Cu₂CSe₃ [Cmc2₁]; r²SCAN+rVV10; volume: 18.2 Å³/atom
ZrAg₄As₃ [Pm]; r²SCAN+rVV10; volume: 18.4 Å³/atom
BaCl₂F₈ [I4̄]; r2SCAN meta-GGA; volume: 15.8 Å³/atom
NbFeB₂ [Amm2]; GGA-PBEsol; volume: 9.7 Å³/atom